First-principles data

Calculations on orthorhombic Sn4Ag4CaBa (Cmmm) with WC yield a calculated bandgap energy of 0.0 eV.

Calculations on AsSeCl (P3m1) (+3% biaxial strain in the (0001) plane) with HSE06+D3 yield a calculated bandgap energy of 1.6 eV.

Calculations on hexagonal NiCuTa (P63/mmc) with SCAN+rVV10 yield a calculated bandgap energy of 0.0 eV.

Calculations on rhombohedral HfSeH2 (R3m) with DFT-r2SCAN yield a calculated bandgap energy of 0.8 eV.